[DFT-PBE] ReS2Te2V [P-6m2]: density of electronic states g(E) within roughly 0.2 eV on either side of the Fermi level = 0.526 states/eV per atom
[DFT-PBEsol] C3GeSi4 [Pm], +1% biaxial strain in the (001) plane: density of electronic states g(E) within roughly 0.2 eV on either side of the Fermi level = 0.130 states/eV per atom, ΔE vs. the undeformed cell = 2.258 meV/atom, average in-plane stress (tensile positive) = 3.027 GPa
[DFT-PBEsol] CNNbSi [R3m]: density of electronic states g(E) within roughly 0.2 eV on either side of the Fermi level = 0.153 states/eV per atom, mean carrier speed at the Fermi energy = 4.745 10⁵ m/s
[vdW-DF-cx] bcc columbium, at 2 GPa: density of electronic states g(E) within roughly 0.2 eV on either side of the Fermi level = 1.465 states/eV per atom, mean carrier speed at the Fermi energy = 5.784 10⁵ m/s
[DFT-PBEsol] InP2Tl [P4/mmm]: density of electronic states g(E) within roughly 0.2 eV on either side of the Fermi level = 0.374 states/eV per atom, mean carrier speed at the Fermi energy = 8.413 10⁵ m/s
[WC] LiMgPtSn [F-43m]: density of electronic states g(E) within roughly 0.2 eV on either side of the Fermi level = 0.270 states/eV per atom, mean carrier speed at the Fermi energy = 9.743 10⁵ m/s
[revTPSS] GePd2Si [P4mm], +2.25% shear strain between [110] and [001]: density of electronic states g(E) within roughly 0.2 eV on either side of the Fermi level = 0.255 states/eV per atom, mean carrier speed at the Fermi energy = 7.192 10⁵ m/s
[DFT-PBEsol] Nb2S3Se, isolated sheet, +2.4% biaxial strain in its plane: density of electronic states g(E) within roughly 0.2 eV on either side of the Fermi level = 0.844 states/eV per atom, ΔE vs. the undeformed cell = 14.50 meV/atom, average in-plane stress (tensile positive) = 3.103 N/m
[DFT-PBEsol] TiTa2Nb2N5 [I4/mmm] (remark: doubtful): density of electronic states g(E) within roughly 0.2 eV on either side of the Fermi level = 0.469 states/eV per atom
[DFT-r2SCAN] InNi2 [P63/mmc], on the lattice of Cu2In: density of electronic states g(E) within roughly 0.2 eV on either side of the Fermi level = 0.773 states/eV per atom, largest local magnetic moment (spin contribution) = 0.001 μB
[DFT-PBEsol] tetragonal monostrontium ruthenate [I4/mcm], -2.4% biaxial strain in the (100) plane, other dimensions held: density of electronic states g(E) within roughly 0.2 eV on either side of the Fermi level = 0.561 states/eV per atom, spin polarisation near the Fermi level = -17.75 %, largest local magnetic moment (spin contribution) = 1.089 μB [measured: unstrained SrRuO3 (perovskite, Pnma): ordered moment 1.4 μB (for Ru, neutron diffraction)]
[RPBE] V2CO [P4/mmm], on the lattice of V2CN: density of electronic states g(E) within roughly 0.2 eV on either side of the Fermi level = 0.782 states/eV per atom, mean carrier speed at the Fermi energy = 3.223 10⁵ m/s, spin polarisation near the Fermi level = 15.15 %, largest local magnetic moment (spin contribution) = 1.123 μB
[DFT-r2SCAN] CdCuO4Sn2 [P4mm], at 3 GPa (remark: doubtful): density of electronic states g(E) within roughly 0.2 eV on either side of the Fermi level = 0.118 states/eV per atom
[DFT-r2SCAN] CoFe [R-3m], started as R-3m: density of electronic states g(E) within roughly 0.2 eV on either side of the Fermi level = 0.776 states/eV per atom, spin polarisation near the Fermi level = -66.94 %, largest local magnetic moment (spin contribution) = 2.811 μB [measured: Fe0.5Co0.5 (B2, Pm-3m): ordered moment 3 μB (for Fe, ordered alloy, approximate value, polarised neutron diffraction)]
[DFT-PBE] In3B2P3Sb2 [R3m], at 4 GPa: density of electronic states g(E) within roughly 0.2 eV on either side of the Fermi level = 0.256 states/eV per atom
[DFT-PBEsol] CrB-type CaSi [Cmcm]: density of electronic states g(E) within roughly 0.2 eV on either side of the Fermi level = 0.466 states/eV per atom
[PBE+D3(BJ)] MoNbS4 [Pm]: density of electronic states g(E) within roughly 0.2 eV on either side of the Fermi level = 0.478 states/eV per atom
[DFT-PBEsol] NiPdPt2Si4 [Pm], +1% biaxial strain in the (100) plane: density of electronic states g(E) within roughly 0.2 eV on either side of the Fermi level = 0.292 states/eV per atom, ΔE vs. the undeformed cell = 2.683 meV/atom, average in-plane stress (tensile positive) = 2.926 GPa
[AM05] C5NbTa4 [R-3m], -1% uniaxial strain along [0001]: density of electronic states g(E) within roughly 0.2 eV on either side of the Fermi level = 0.339 states/eV per atom, ΔE vs. the undeformed cell = 1.575 meV/atom, applied uniaxial stress (σ > 0 for tension) = -4.733 GPa
[GFN1-xTB (tight binding)] R8 Ge [R-3], +1.6% biaxial strain in the (0001) plane (remark: doubtful: the average over energy may be far from the value at the Fermi level itself, and can even change the other way): density of electronic states g(E) within roughly 0.2 eV on either side of the Fermi level = 0.087 states/eV per atom
[DFT-PBEsol] BaAg2Pb [R-3m], -3% uniaxial strain along [0001], other dimensions held: density of electronic states g(E) within roughly 0.2 eV on either side of the Fermi level = 0.305 states/eV per atom, mean carrier speed at the Fermi energy = 6.808 10⁵ m/s, applied uniaxial stress (σ > 0 for tension) = -1.330 GPa
[DFT-PBE] O4TiW [Cmmm], -3% uniaxial strain along [100]: density of electronic states g(E) within roughly 0.2 eV on either side of the Fermi level = 0.630 states/eV per atom, ΔE vs. the undeformed cell = 15.89 meV/atom, applied uniaxial stress (σ > 0 for tension) = -14.97 GPa
[PBE+D3(BJ)] Al2Sn [I4/mmm] (remark: doubtful): density of electronic states g(E) within roughly 0.2 eV on either side of the Fermi level = 0.424 states/eV per atom, mean carrier speed at the Fermi energy = 12.52 10⁵ m/s
[SCAN] Au5Sr [P6/mmm] (remark: doubtful): density of electronic states g(E) within roughly 0.2 eV on either side of the Fermi level = 0.380 states/eV per atom
[DFT-PBEsol] MoReSe4, isolated sheet, +1% biaxial strain in its plane: density of electronic states g(E) within roughly 0.2 eV on either side of the Fermi level = 0.455 states/eV per atom, ΔE vs. the undeformed cell = 1.938 meV/atom, average in-plane stress (tensile positive) = 1.093 N/m
[r2SCAN+D3(BJ)-ATM] HfPt2Te6 [C2/m]: density of electronic states g(E) within roughly 0.2 eV on either side of the Fermi level = 0.231 states/eV per atom
[PW91] Ag4Bi [Ccce], at 1.5 GPa: density of electronic states g(E) within roughly 0.2 eV on either side of the Fermi level = 0.315 states/eV per atom
[DFT-PBE] Cu2RuTa [P4/mmm]: density of electronic states g(E) within roughly 0.2 eV on either side of the Fermi level = 0.652 states/eV per atom, mean carrier speed at the Fermi energy = 3.480 10⁵ m/s, G_Hill = 64.20 GPa, VRH Young's modulus = 174.0 GPa, elastic constant C11 = 274.4 GPa, elastic constant C12 = 201.2 GPa
[DFT-PBEsol] CRh2W2 [R-3m], -1.5% biaxial strain in the (0001) plane: density of electronic states g(E) within roughly 0.2 eV on either side of the Fermi level = 0.717 states/eV per atom, ΔE vs. the undeformed cell = 9.379 meV/atom, average in-plane stress (tensile positive) = -8.233 GPa
[DFT-r2SCAN] EuMg2Sb2 [P-3m1], at 6 GPa (remark: doubtful): density of electronic states g(E) within roughly 0.2 eV on either side of the Fermi level = 0.216 states/eV per atom, spin polarisation near the Fermi level = 95.48 %
[DFT-PBE] Al2NiRh [P4/mmm]: density of electronic states g(E) within roughly 0.2 eV on either side of the Fermi level = 0.438 states/eV per atom, mean carrier speed at the Fermi energy = 4.500 10⁵ m/s, G_Hill = 78.03 GPa, VRH Young's modulus = 203.9 GPa, elastic constant C11 = 244.0 GPa, elastic constant C12 = 135.4 GPa
[DFT-PBE] InAlAsBi [P3m1]: density of electronic states g(E) within roughly 0.2 eV on either side of the Fermi level = 0.168 states/eV per atom, mean carrier speed at the Fermi energy = 3.317 10⁵ m/s